PBEsol+DMFT run on MnFe3B4 (manganese iron boride) (Pmm2), Zn incorporated on the Fe sublattice (Zn_{Fe}) (site 3 of 3), substitution level 1/12 finished: largest screened d-shell local moment in the paramagnetic phase = 0.849 μB, largest instantaneous d-shell magnetic moment = 2.042 μB
HISS run on intermetallic V2Pd3 (I4/mmm) finished: mean density of states in a window of roughly ±0.2 eV centred on E_F = 0.540 states/eV per atom
DFT (r2SCAN) run on Th2Al2C3 (Pnnm), (010) surface, 5.8 Å film finished: surface energy γ = 1.86 J/m²
r2SCAN+D3(BJ) run on Hf2Au3 (P4/nmm) finished: mean density of states in a window of roughly ±0.2 eV centred on E_F = 0.300 states/eV per atom
r2SCAN+rVV10 run on NaNiO2 (sodium nickel oxide) (Pmmn), (010) face, 4.5 Å thick film finished: work function Φ = 4.14 eV
hybrid DFT (HSE06) run on ZrPt4Pd (Cmcm), (010) surface, 17.8 Å film finished: calculated band gap = 0.00 eV
r2SCAN+D3(BJ)-ATM run on ScGeNbO6 (P4_2nm), neutral Ge-on-Nb antisite (Ge_{Nb}), pure-element reservoirs, 36-atom supercell finished: formation energy E_f = 6.14 eV
DFT (r2SCAN) run on Mg4Pd2Sn5 (P2/m), Ga substituting for Sn (site 2 of 3), 1 in 15 (remark: doubtful) finished: substitutional energy = -0.01 eV